Crystal, Case, Functional, Remark, Gibbs energy of the product complex relative to the separated reactants (25 °C) [kJ/mol]
neutral hydrolysis of the Si–O bond in the Ga silicate model cluster SiF3-OGa(OH)2(H2O) in water, "associative pathway in pure water, 3 extra explicit H2O", r2SCAN-D4/SMD//B3LYP-D4, "this method missed its lab check; includes the metal's uptake of water; the metal may hold too few waters; forms with a further bridge, which can be much lower, were left out", -12.8
Al–O cleavage reaction Al(OH)2(H2O)–OSi(OH)3 + HF + H3O⁺ in water (aluminum silicate cluster model), "microsolvated by 3 additional H2O, c(preassociated etchant) = 1 mol/L, entering ligand first adds to the metal center", PBE0-D3(BJ)/SMD//B3LYP-D4, "this method missed its lab check; includes the metal's uptake of water; the metal may hold too few waters; forms with a further bridge, which can be much lower, were left out", -64.9
"the aqueous cleavage of the Si-O bond of Si-OH at a corner of the cage Si4O6, whose other corners bear H (a cluster model of SiO2) by water", "3 further explicit waters, in pure water, associative path", ωB97M-V/SMD//B3LYP-D4, this method missed its lab check, 14.7
the aqueous cleavage of the Si-N bond of Si(NHSiH3)(NH2)2-NH2 (a cluster model of silicon nitride) by two HF, "3 further explicit waters, etchant at 1 mol/L, its parts already together, associative path", r2SCAN-D4/SMD//B3LYP-D4, this method missed its lab check, -136.1
"aqueous reaction in which a water molecule, assisted by NH3, cleaves the Si-H bond of Si(OH)3-H", "associative pathway, 3 additional explicit waters, etchant concentration 1 mol/L", ωB97M-V/C-PCM//B3LYP-D4, this method missed its lab check, -56.5
the aqueous cleavage of the Si-O bond of Si(OH)3-OH by NH3, "3 further explicit waters, etchant at 1 mol/L, associative path", ωB97M-V/SMD//B3LYP-D4, this method missed its lab check, 81.4
Si-O bond breaking by HF(aq) in SiO2 modeled as a SiF3-OSi(OH)F2 cluster, "associative pathway, 3 additional explicit waters, etchant concentration 1 mol/L", r2SCAN-D4/SMD//B3LYP-D4, this method missed its lab check, -3.0
aqueous Si-N bond rupture in the Si(OSiH3)3-NHSiH3 cluster model of Si oxynitride with H2PO4⁻ as the etching species, "associative pathway, 3 additional explicit waters, etchant concentration 1 mol/L", ωB97M-V/SMD//B3LYP-D4, this method missed its lab check, -6.3
Si-Ge bond breaking by HF(aq) in SiGe modeled as a SiH2(GeH3)-GeH3 cluster, "associative path, 1 extra explicit water, 1 M etchant", LC-ωPBE-D3(BJ)/SMD//B3LYP-D4, this method missed its lab check; a structure keeps a stray imaginary mode, -37.8
"Si–O bond scission in Si(OSiH3)F2-OSiH3, a molecular model of SiO2, via acidic hydrolysis with H3O⁺ in water", "associative pathway, 4 additional explicit waters, etchant concentration 1 mol/L", ωB97M-V/C-PCM//B3LYP-D4, "this method missed its lab check; probably too high, as the hydronium must stay beside the bond", 52.9
attack by two HF(aq) on the SiN_x model cluster Si(NHSiH3)2(NH2)-NHSiH3 with rupture of the Si–N bond, "explicit solvation by 3 extra waters, 1 molar etchant in preassociated form, associative channel", r2SCAN-D4/SMD//B3LYP-D4, this method missed its lab check, -96.3
NH2O⁻ attack in aqueous solution that breaks the Si–Si bond of SiF-Si at a (111)-type corner of a ten-atom silicon cage passivated with hydrogen, "associative pathway, 3 additional explicit waters, etchant concentration 1 mol/L", PBE0-D3(BJ)/SMD//B3LYP-D4, this method missed its lab check, -74.6